Calculated properties

- AlClBrI [P2₁/m]: PET-MAD-S 1.6+D3(BJ) (machine-learned potential) (remark: without LO-TO splitting) highest Γ-point phonon frequency 553 1/cm
- TiMoNi2Zn2 [P-3m1]: HSE06 calculated energy gap 0.0 eV